DFT results

crystal & symmetry & theory & lead of parallel spins by the RPA [meV per magnetic atom] \\
\hline
ilmenite-type MnGeO$_3$ & R$\bar{3}$, #148 & the RPA on the spins' coupling (on r²SCAN+U's orbitals) & -38 \\